Compound, Space group, Case, Theory, Remark, Result
tetragonal Cd4 Mg1 S5, #82, -, PET-OMat-S (machine-learned potential), -, E_f -0.80 eV per atom
Hf2VMo3Si3, Amm2, -, PBEsol, -, atomic volume 15.4 Å3/atom
orthorhombic Ga1 Pd1 Sc1, #62, -, r2SCAN, -, E_f -0.91 eV per atom
perovskite CaRuO₃(001), -, d_slab = 7.9 Å, PBEsol, doubtful, WF 4.26 eV